Simulation summary

Cd4Zn2S3Se3 (Cm), neutral S vacancy (next to 1 Cd and 3 Zn), 36-atom cell
functional: r²SCAN
mean outward NN displacement Δr around the defect: 0.009 angstrom
max. displacement of host atoms: 0.859 angstrom

Sc<sub>3</sub>Al<sub>3</sub>WO<sub>12</sub> (#146), neutral aluminum-site vacancy (V<sub>Al</sub>), cell size N<sub>atoms</sub> = 38
functional: r²SCAN
mean outward NN displacement Δr around the defect: 0.385 angstrom
max. displacement of host atoms: 0.865 angstrom